Within TASK, the FeCo2 (1 0 1) surface [I4/mcm, no. 140] (8.6 Å film) is found to have a WF of 3.5 eV.

A 2D slab of antimony(III) telluride [P-3m1, no. 164] (1 layer) was studied in DFT-LDA, where its calculated minimum direct band gap equals 0.859 eV.

Within MACE-MPA-0 (machine-learned potential), sulfur at the oxygen position (site 2 of 2) in BiLa3O6 [R-3, no. 148] (1 in 24) is found to have a substitutional energy of 2.3 eV.

the BiSc2O2 (1 0 1) surface [I4/mmm, no. 139] (10.5 Å film) was studied in MS-B86bl, where its WF equals 2.4 eV.

Within HSE06 hybrid DFT, Al substituting for Ta in Ba3SrTa2O9 [P-3m1] (1 in 4) is found to have a lattice parameter along the a axis of 5.869 angstrom, a lattice parameter c of 7.657 angstrom, a ⟨dNN⟩ (dopant site, 6-fold coordination) of 1.933 angstrom and a relative change in mean atomic volume of -2.084 %.

A neutral missing rhodium atom in GaRhMn2 [F-43m, no. 216] (32-atom cell) was studied in DFT (PBEsol) (remark: not the ground state; doubtful), where its DOS within ~0.4 eV of EF equals 0.691 states/eV per atom, its electron spin polarization in an energy window around EF equals 26.23 %, its net spin magnetic moment per cell equals 18.86 μ_B and its largest local spin magnetic moment μ_spin equals 3.581 μ_B.

Within r2SCAN meta-GGA, Pd5ZrAs [P4/mmm, no. 123] is found to have a DOS within ~0.4 eV of EF of 0.352 states/eV per atom.

Within DFT-LDA, arsenic at the germanium position (site 4 of 6) in SnGe3Si [Cm, no. 8] (1 in 18) is found to have a substitutional energy of 0.5 eV.

Within HSE06 hybrid DFT, the NiAs-type IrSb (11-20) surface (6.0 Å film) is found to have a WF of 5.0 eV.

Neutral copper on the germanium site in AlCuGe [F-43m, no. 216] (24-atom cell) was studied in MS0, where its DOS within ~0.4 eV of EF equals 0.283 states/eV per atom.

MnSc3C3 [Cmcm, no. 63] was studied in BEEF-vdW (remark: doubtful: it includes the strain energy of another functional's geometry), where its formation energy from the elements equals -0.5 eV atom⁻¹.

Zn8AuMg3 [Cm, no. 8] was studied in HSE06 hybrid DFT, where its DOS within ~0.4 eV of EF equals 0.198 states/eV per atom.

Experiment gives Pd3Fe (Pm-3m) a band gap of 0 eV (a metal, no gap). Within PBEsol+SOC, Pd3Fe [R-3m, no. 166] is found to have a calculated band gap Eg of 0.0 eV.

Within r2SCAN meta-GGA, a neutral missing gallium atom (site 4 of 6) in Ga6InSb7 [Cm, no. 8] (42-atom cell, from the pure elements) (remark: doubtful) is found to have a ΔEf of 2.4 eV.

Within HSE06 hybrid DFT, the (11-20) surface of MgMoN2 [P63/mmc] (5.8 Å film) is found to have a calculated minimum direct band gap of 0.445 eV.

Within HSE06 hybrid DFT, the (001) surface of SrSeO4 [Cmcm] (11.3 Å film) is found to have an average distance from each atom to its closest neighbor of 1.777 angstrom, a height difference between the highest and lowest nuclei in the film of 10.15 angstrom and a separation of the closest pair of atoms of 1.623 angstrom.

Within DFT (PBEsol), antimony at the niobium position in Nb2Ta6CN3 [P2/m, no. 10] (1 in 4) is found to have a DOS within ~0.4 eV of EF of 0.453 states/eV per atom.

Within HISS, AuCu5Sn6 [P-31m] is found to have a calculated band gap Eg of 0.0 eV.

Within PET-OMAD-S+D3(BJ) (machine-learned potential), the In5NP3As (0 1 0) surface [Cm, no. 8] (8.1 Å film) is found to have a surface energy σ of 0.9 J/m2.

Sulfur at the phosphorus position (site 5 of 5) in AlGa2B2P5 [Cm, no. 8] (10% S) was studied in DFT-LDA, where its calculated largest energy gap near the Fermi level equals 0.666 eV and its calculated HOMO-LUMO energy gap ΔEHL equals 0.000 eV.

Within r2SCAN+SOC, sulfur at the phosphorus position in rocksalt scandium phosphide (1 in 27) is found to have a DOS within ~0.4 eV of EF of 0.116 states/eV per atom.

Within DFT (PBEsol), the NiSn2F6 (10-10) surface [P-3, no. 147] (5.1 Å film) is found to have an ionization energy of 5.6 eV.

InAl2Zr6N3 [Cmcm, no. 63] was studied in SCAN+rVV10, where its DOS within ~0.4 eV of EF equals 0.373 states/eV per atom.

Within r2SCAN+D3(BJ), Zn2AuLa8 [C2/m, no. 12] is found to have a mean atomic volume of 30 Å³ per atom.